{"formula": "ordered Sn0.25Si0.25Ge0.5", "sg": "P3m1", "case": "In atom occupying a Sn lattice site (site 3 of 3), 1 of 9 replaced", "xc": "PBE", "remark": "doubtful: it includes the strain energy of another functional's geometry", "energy of substitution [eV]": 0.34}
{"formula": "ordered Hf0.4Zr0.6S2", "case": "Se atom occupying a S lattice site (site 2 of 5) in a sheet, 1 of 20 replaced", "xc": "revPBE", "remark": "doubtful: it includes the strain energy of another functional's geometry", "energy of substitution [eV]": 0.36}
{"formula": "Be3ZnO4", "sg": "Amm2", "case": "Cl substituting for O (next to 4 Be), 1 in 16", "xc": "PBE+D3", "remark": "doubtful: it includes the strain energy of another functional's geometry", "energy of substitution [eV]": 5.13}
{"formula": "GeSb2Se2Te2", "sg": "R3m", "case": "Sn atom occupying a Sb lattice site (site 2 of 2), 1 of 8 replaced", "xc": "AM05", "remark": "doubtful: it includes the strain energy of another functional's geometry", "energy of substitution [eV]": -0.48}
{"formula": "NaAg2", "sg": "Fd-3m", "case": "In atom occupying a Na lattice site, 1 of 8 replaced", "xc": "PET-OMAD-S (machine-learned potential)", "energy of substitution [eV]": 0.25}
{"formula": "ordered Si0.5Ge0.5", "sg": "P1", "case": "Al atom occupying a Si lattice site (site 3 of 4), 1 of 16 replaced", "xc": "LAK", "remark": "doubtful: it includes the strain energy of another functional's geometry", "energy of substitution [eV]": 0.76}
{"formula": "Al3NPAs", "sg": "Imm2", "case": "Sn atom occupying an Al lattice site (site 1 of 3), 1 of 15 replaced", "xc": "PBEsol", "energy of substitution [eV]": 1.67}
{"formula": "SrPd2As2", "sg": "I4/mmm", "case": "Y atom occupying a Sr lattice site, 1 of 5 replaced", "xc": "r2SCAN", "energy of substitution [eV]": -0.06}
{"formula": "SrNb3O6", "sg": "R3m", "case": "Ba atom occupying a Sr lattice site, 1 of 7 replaced", "xc": "PBEsol", "energy of substitution [eV]": 0.11}
{"formula": "ordered SnS0.5Se1.5", "sg": "P3m1", "case": "Bi atom occupying a S lattice site, 1 of 4 replaced", "xc": "SevenNet-l3i5+D3(BJ) (machine-learned potential)", "energy of substitution [eV]": 1.17}
{"formula": "ordered Mg0.5Zn0.5Cl2", "sg": "C2/m", "case": "Bi atom occupying a Mg lattice site, at +1.6% equibiaxial strain parallel to the (100) plane ({0001} in the hexagonal setting), 1 of every 6 replaced", "xc": "r2SCAN+rVV10", "remark": "doubtful: it includes the strain energy of another functional's geometry", "energy of substitution [eV]": 5.29}
{"formula": "pyrite-type ZnSe2", "case": "I atom occupying a Se lattice site, 1 of 16 replaced", "xc": "PW91", "remark": "doubtful: it includes the strain energy of another functional's geometry", "energy of substitution [eV]": 0.61}